formula; space group; case; functional; remark; result
scandium silver germanide (Sc3Ag4Ge2); P31m; neutral germanium vacancy, 27-site supercell; GGA-PBEsol; -; density of states within about 0.4 eV of the Fermi level 0.546 states/eV per atom
CrB-type nickel monoboride; -; bromine substituting for boron, site fraction 1/12; PBEsol+DMFT; -; "largest lasting moment of a d shell in the paramagnet 0.049 μB; largest instantaneous moment of a d shell 1.064 μB"
Ti3Mo3Al2; R32; (10-10) surface, 6.1 Å film; HSE; doubtful: it includes the strain energy of another functional's geometry; surface energy 2.40 J/m²
Mg2HfO4; C2/m; -; MS-B86bl; -; energy of formation -2.93 eV per atom
sodium indium gallium selenide (Na2InGaSe4); I-4; -; HSE; -; calculated band gap 2.59 eV
lead tin selenide (PbSnSe2); -; neutral antisite lead on the tin sublattice in a sheet, 36-site supercell; r2SCAN+rVV10; doubtful; electron affinity 5.09 eV
TaMoSi2C4; P3m1; -; PET-OMat-S (machine-learned potential); -; "elastic constant C44 47.27 GPa; Poisson's ratio (Hill average) 0.321; longitudinal speed of sound in a polycrystal 6.848 km/s; transverse speed of sound in a polycrystal 3.518 km/s; elastic Debye temperature 512.4 K"
barium iridium gallium oxide (BaIrGaO6); P312; neutral oxygen vacancy, 27-site supercell; GGA-PBEsol; -; density of states within about 0.4 eV of the Fermi level 0.613 states/eV per atom
LuPtSn intermetallic; P-62m; -; GGA-PBEsol; -; energy of formation -1.08 eV per atom
Zn3Ga5 intermetallic; R-3m; -; HSE; -; density of states within about 0.4 eV of the Fermi level 0.312 states/eV per atom
calcium vanadium oxide (CaV2O5); Pmmn; selenium substituting for vanadium, site fraction 1/8; GGA-PBEsol; -; "net spin moment of the cell 1 μB; largest spin moment on one atom 0.755 μB"
Mg2Zn2S3Se; P4/mmm; -; rMS-RPBEl; -; volume 18.1 Å³ per atom
CrPt intermetallic; P4/mmm; (101) facet, film thickness 10.8 Å; GGA-PBEsol; "not the ground state; doubtful"; "mean distance to the nearest neighbour 2.598 Å; distance between the film's outermost nuclei 8.712 Å; shortest distance between two atoms 2.574 Å"
Ba2ZrRuO6; Fm-3m; neutral O vacancy, 30-atom cell; HSE; -; "net spin moment of the cell 6 μB; largest spin moment on one atom 1.677 μB"
beta-germanium nitride; P63/m; iron substituting for germanium, site fraction 1/18; MS0; -; "net spin moment of the cell 2 μB; largest spin moment on one atom 1.478 μB"
BaIn2Ga2 intermetallic; I4/mmm; -; r²SCAN; -; volume 26.0 Å³ per atom
CuAuInAlTe4; C2; -; HSE; -; volume 30.2 Å³ per atom
Mn2Ga5; P4/mbm; Cu substituting for Mn, 1 in 12; r²SCAN; -; "density of states within about 0.4 eV of the Fermi level 0.395 states/eV per atom; spin polarisation near the Fermi level 2.68 %; net spin moment of the cell 28.81 μB; largest spin moment on one atom 3.196 μB"
MgPtNiAl; F-43m; (110) surface, 17.0 Å film; r²SCAN; -; density of states within about 0.2 eV of the Fermi level 0.501 states/eV per atom
Rh3BSn; I4/mcm; (100) surface, 5.7 Å film; GGA-PBEsol; doubtful; density of states within about 0.2 eV of the Fermi level 0.398 states/eV per atom
Ca2ZnGa4Al3 intermetallic; C222; gold substituting for gallium (site 2 of 3), site fraction 1/12; r²SCAN; -; density of states within about 0.4 eV of the Fermi level 0.209 states/eV per atom
BaGa3 intermetallic; P63/mmc; (10-11) facet, film thickness 7.3 Å; HSE; doubtful: it includes the strain energy of another functional's geometry; surface energy 0.54 J/m²
WB; C2/c; Cl substituting for B, 1 in 14; HSE; -; density of states within about 0.4 eV of the Fermi level 0.282 states/eV per atom
In5Ga2AsSb6; Cm; lead substituting for gallium (next to 1 As and 3 Sb), site fraction 1/6; r2SCAN+rVV10; doubtful; substitution energy 0.79 eV
MgZrAl intermetallic; P-62m; -; PET-OMat-S (machine-learned potential); without LO-TO splitting; top optical phonon 334 cm⁻¹
gamma-Cu9Al4; -; neutral copper vacancy (site 4 of 6), supercell size: 52 atoms, chemical potential limit: Al-rich; vdW-DF3-opt1; doubtful; defect formation energy 0.41 eV
Pd5Al2 intermetallic; C2/c; -; GGA-PBEsol; -; energy of formation -0.68 eV per atom
InGa3P2As2; Pmm2; tin substituting for indium (next to 2 As and 2 P), site fraction 1/4; r²SCAN; -; "lattice constant a 4.024 Å; lattice constant b 8.033 Å; lattice constant c 11.37 Å; mean distance from the doped site to its 4 nearest neighbours 2.603 Å; change in volume per atom 0.892 %"
Pd2Au3Sn2 intermetallic; C2/m; (001) facet, film thickness 7.7 Å; r²SCAN; -; density of states within about 0.2 eV of the Fermi level 0.368 states/eV per atom
LaAuInGa2 intermetallic; Imm2; (100) facet, film thickness 6.5 Å; LDA; -; work function 4.12 eV
HfSn3S6Se2; C2/m; phosphorus substituting for sulfur (next to 3 Sn), site fraction 1/12; r2SCAN+D3(BJ)-ATM; -; "net spin moment of the cell 1 μB; largest spin moment on one atom 0.433 μB"
La3RhPt2Sn3; P-62m; (10-10) surface, 6.6 Å film; GGA-PBEsol; -; surface energy 1.26 J/m²